Computed values

ωB97X-D3(BJ) gives gaseous Ba(OH)2⁺ (doublet, cation of: dihydroxobarium) a ZPE of 0.642 eV, a lowest harmonic vibrational wavenumber of 100 cm^-1 and a highest harmonic frequency ω<sub>max</sub> of 3884 cm^-1.
LAK ΔSCF on r²SCAN geometries gives an O atom (of a hydroxyl; neighbours In at 2.12 Å (which has 5 O), In at 2.19 Å (6 O); H at 0.969 Å; 0.97 Å from the defect) at an O vacancy holding two H (charge +2; as one H on metal and a hydroxyl; the missing O was bonded to 2 In and 1 Ga; nearest metals Ga at 1.8 Å, In at 2.3 Å, In at 2.4 Å, Ga at 3.2 Å and In at 3.4 Å) in low-density a-InGaZnO<sub>4</sub> (ρ = 5.24 g/cm³) (remark: a learned potential made the glass; without the cell's charged background, about 0.2 eV higher per unit of positive charge) a ΔBE(O 1s) relative to the O mean in the defect-free film of 1.82 eV.
CCSD(T)//ωB97X-D3(BJ) predicts that the gas-phase dissociative ionization e⁻ + SnEt2 → SnEt + C2H5⁺ + 2 e⁻ (remark: not checked against measurements) has a thermodynamic energy threshold E<sub>thr</sub> at 0 K of 10.29 eV.
harmonic transition-state theory on rev-vdW-DF2 gives the surface reaction Ni(PF<sub>3</sub>)<sub>4</sub>(ads) → Ni(PF<sub>3</sub>)<sub>3</sub>(ads) + PF<sub>3</sub>(ads) on Ni/Si-terminated NiSi(111) with preadsorbed Si at a coverage of 13.0 nm⁻² (A = 1.54 nm²) (remark: this method missed its lab check on clean surfaces' barriers; the surface itself rearranges; the search may have missed a lower arrangement of the layer) a log10(k<sub>1</sub>/s⁻¹), forward step, T = 200 °C of 5.0, a log10(k<sub>1</sub>/s⁻¹), forward step, T = 300 °C of 6.4, a log10(k<sub>1</sub>/s⁻¹), forward step, T = 400 °C of 7.3, a log10 of the reverse rate coefficient in s⁻¹ per surface site at 300 °C, for unit coverages of the reacting species of 2.2 and a log10 of the probability of reaction per surface impingement from the gas at 300 °C of -6.8.
PBE0-D3(BJ)//ωB97X-D3(BJ) gives the gas-phase dissociative ionization e⁻ + SiCl3(OtBu) → SiCl2(OtBu)⁺ + Cl + 2 e⁻ (remark: not checked against measurements) a thermodynamic energy threshold E<sub>thr</sub> at 0 K of 11.70 eV.
LDA predicts that wurtzite ZnO with uncompensated vacancies on 4.17% of the O sites (stress-free, Zn48O46 cell) (remark: not checked against measurements) has a squared thickness-mode coupling factor k_t² of 7.3 %.
optB86b-vdW on r²SCAN geometries gives Li diffusion via vacancies in AlNi in Pm-3m (on the Ni sublattice, in a pair with one Ni vacancy) (remark: not checked against measurements) an E<sub>b</sub>(solute–vacancy), with E<sub>b</sub> > 0 for attraction of 0.06 eV.
RPBE predicts that Ru grown pseudomorphically on Cu(100) (remark: the same calculation in r2SCAN+rVV10 missed its lab check on wetting) has a per-atom energy of deposited monolayer 1 relative to the unstrained bulk metal (negative if the film wets the substrate) of 1.01 eV, an energy cost per atom of growing monolayer 2 from strain-free bulk metal of 0.24 eV, an energy cost per atom of growing monolayer 3 from strain-free bulk metal of 0.26 eV, a change in surface energy on adding the first monolayer, relative to the bulk metal of 2.40 J/m2, a monolayer binding energy per adatom, relative to atoms in vacuum, for the first ML (> 0 if bound) of 4.96 eV and an E<sub>buried</sub> − E<sub>overlayer</sub> per film atom, for the first monolayer under the top substrate layer of -0.28 eV.
r²SCAN gives an O atom (bonded to 2 In and 1 Zn; 2.76 Å from the defect) at interstitial H (charge -1; as H on metal; nearest metals Zn at 1.7 Å, Zn at 1.7 Å, In at 2.7 Å, In at 3.2 Å and Zn at 3.4 Å) in amorphous InGaZnO_x (In/Ga/Zn molar ratio 2/1/2) (remark: not checked against measurements; a learned potential made the glass; usually not the lowest form at this charge; without the cell's charged background, about 0.2 eV higher per unit of positive charge; with the core hole its sign may differ) an initial-state O 1s binding energy relative to the average for oxygen in the defect-free film of -0.54 eV and a change in the atom's initial-state O 1s binding energy on introducing the defect of -0.04 eV.
LDA gives cation-codoped polar orthorhombic HfO<sub>2</sub> containing In (12.5% of cation sites) and Nb (12.5% of cation sites) (stress-free, one Hf<sub>24</sub>In<sub>4</sub>Nb<sub>4</sub>O<sub>64</sub> SQS, monodomain, 1 = long axis, 3 = polarization direction with fluorite as the nonpolar reference) (remark: not checked against measurements) a C<sub>11</sub> of 378 GPa, a C<sub>22</sub> of 394 GPa, a C<sub>33</sub> of 379 GPa, a C<sub>23</sub> of 136 GPa, a C<sub>13</sub> of 116 GPa and a C<sub>12</sub> of 155 GPa.
LAK + Boltzmann transport with a constant mean free path predicts that Sr3Au2 in R-3 (r2SCAN structure) (remark: the same calculation in r2SCAN missed its lab check; the mean Hall coefficient's sign depends on the scattering that is assumed) has a weak-field ordinary Hall coefficient at 295 K with the magnetic field along the a axis of 1.51 ×10⁻¹⁰ m³/C, an ordinary Hall coefficient R<sub>0</sub> in the low-field limit (T = 295 K, H ∥ c, negative for electrons) of 1.84 ×10⁻¹⁰ m³/C and a direction-averaged initial slope dρ_H/dB of the ordinary Hall resistivity at 295 K (negative if electron-like) of 1.62 ×10⁻¹⁰ m³/C.
r²SCAN predicts that missing O atom near the interface of amorphous Al<sub>2</sub>O<sub>3</sub> with amorphous InGa<sub>3</sub>Zn<sub>2</sub>O<sub>8</sub> (1.2 Å into the amorphous Al2O3 from interface 1, total charge 0, reaction: the O vacancy + H2 → 2 H on its cations) (remark: one path at one site in one model; not checked against measurements) has an initial-state energy on the reaction path, measured from the bare neutral site and isolated H<sub>2</sub> of 0.67 eV and a saddle-point energy relative to the neutral site and H<sub>2</sub> at infinite separation of 1.21 eV.
optB88-vdW//rev-vdW-DF2 gives the reaction Ta(CH3CH(CH2)CH3)F4* + H* → TaF4* + CH3CH(CH3)CH3* on Al-terminated Al3Ta(110) (remark: the same calculation in rev-vdW-DF2 missed its lab check; a lower minimum lies just before the saddle) a barrier height from the separately adsorbed reactants of 0.37 eV.
one-shot HSE06 on r²SCAN+rVV10 orbitals and geometries gives a wurtzite ZnO (11-20) slab model (space group P63mc, 10 cation layers, no substrate) (with 2 adsorbed H<sub>2</sub>O per face in a 29 Å² surface unit cell) (remark: not checked against measurements; sensitive to the arrangement of H; the k-mesh can miss a band edge) an EA (bulk band edge, higher-vacuum-level surface) of 4.18 eV and a bulk-referenced electron affinity (lower-vacuum-level side) of 4.15 eV.
rev-vdW-DF2//r²SCAN+rVV10 predicts that the reaction O-SiCl3* + H → O-SiCl2* + HCl (ligand's removal by a hydrogen atom; following O-H* + SiCl4 → O-SiCl3* + HCl; the grafted Si is bonded to one O of the surface) on hydroxylated α-cristobalite SiO<sub>2</sub>(101) with 4.9 single silanols per nm² (surface supercell of 1.63 nm²) (remark: not checked against measurements) has an E<sub>a</sub> from the adsorbed state of 0.40 eV, an apparent activation energy (TS relative to the separated reactants) of 0.31 eV, a barrier for the back reaction of the adsorbed products of 0.54 eV and an effective energy barrier including the desorption step (largest climb from any state to any later state) of 0.40 eV.
rev-vdW-DF2 gives the ring fragment cyclo[CH(SiCl)CHCHCHCH] bound to the Si-terminated (111) surface of C54-type TiSi<sub>2</sub> (remark: this method missed its lab check; some starts fell apart, so it may be short-lived) a ΔE<sub>form</sub> (ref. HCl(g), SiH<sub>4</sub>(g), CH<sub>4</sub>(g), H<sub>2</sub>(g)) of 4.34 eV.
optB88-vdW//PBE0-D3(BJ) gives the gas-phase reaction Al(N(CH3)2)2Cl → Al(N(CH3)2)2 + Cl (remark: not checked against measurements) a molar enthalpy of reaction at 298 K of 485.8 kJ mol⁻¹.
harmonic transition-state theory on r²SCAN+rVV10//rev-vdW-DF2 gives the reaction cyclo[CH(SiH2)CHCHCHCH]* → cyclo[CH(SiH)CHCHCHCH]* + H* on Ru/Si-terminated CsCl-type RuSi(110) (remark: the same calculation in rev-vdW-DF2 missed its lab check on barriers) a log10(k<sub>1</sub>/s⁻¹), forward step, T = 200 °C of 8.3, a log10(k<sub>1</sub>/s⁻¹), forward step, T = 300 °C of 9.2, a log10(k<sub>1</sub>/s⁻¹), forward step, T = 400 °C of 9.9 and a log10 of the reverse rate coefficient in s⁻¹ per surface site at 300 °C, for unit coverages of the reacting species of 10.2.
r²SCAN-D4//ωB97X-D3(BJ) predicts that the gas-phase dissociative ionization e⁻ + Sc(MeCp)3 → Sc(MeCp)2⁺ + MeCp + 2 e⁻ (remark: not checked against measurements) has a thermodynamic energy threshold E<sub>thr</sub> at 0 K of 7.86 eV.
r²SCAN gives interstitial Al in wurtzite AlN in P63mc (charge +1, Cs symmetry) a length of the defect's shortest bond (Al-N) in a cell of 72 lattice sites of 1.831 angstrom and a total spin moment m<sub>spin</sub> of 0 μB.
r²SCAN on HSE06 geometries predicts that interstitial Co in wurtzite GaN in P63mc (charge +2, spin 3/2, about C3v symmetry, nucleus: Ga with 4 N at 1.84 to 2.09 Å and 1 Co at 2.33 Å, 2.33 Å from the atom with the most spin, mean of 3 alike) (remark: the isotropic part lacks core polarization; in a test radical the isotropic part was over 25% off the all-electron value) has a ⁶⁹Ga isotropic hyperfine coupling of -16.1 MHz and an anisotropic part (A∥ − a<sub>iso</sub>)/2 of the ⁶⁹Ga hyperfine interaction of 0.65 MHz.
PBEsol + Boltzmann transport with a constant mean free path predicts that Ca4Ni4Ge3 in Cmcm (r2SCAN structure, axes a < b < c) (remark: not checked against measurements) has an orbital MR (B ⊥ I, Bλ = 100 T nm, three-axis average) of 4.1 %, an orbital MR (B ⊥ I, Bλ = 1000 T nm, three-axis average) of 83 %, a longitudinal orbital MR ratio [ρ(B) − ρ(0)]/ρ(0) at Bℓ = 100 T nm, three-axis mean of 3.0 % and a longitudinal orbital MR ratio [ρ(B) − ρ(0)]/ρ(0) at Bℓ = 1000 T nm, three-axis mean of 36 %.
LDA on r²SCAN+rVV10 geometries predicts that a free-standing (-111) film of 6 cation layers cut from monoclinic (P21/c) HfO2 (bare, doped with 1 Ce for Hf per 44 Å² cell, dopants in the outermost cation layer) (remark: not checked against measurements) has a solution energy (taking up fluorite CeO2 and giving off monoclinic HfO2) of -0.218 eV per Ce and a change in vacuum-level offset upon doping (face nearer the dopants minus far face) of -0.49 eV.
rev-vdW-DF2 gives Mo((CH3)3CN)2(N(CH3)2)2 adsorbed on Mo(110) precovered with 4.6 H per nm² (1.75 nm² cell) a shortest molybdenum-molybdenum bond from adsorbate to surface of 2.67 angstrom, a nearest-neighbour N_ads–Mo_surf distance of 1.97 angstrom, an intra-adsorbate C–C bond length of 1.54 angstrom, a maximum Mo–N bond distance in the adsorbate of 2.19 angstrom and a maximum C–N bond distance in the adsorbate of 1.49 angstrom.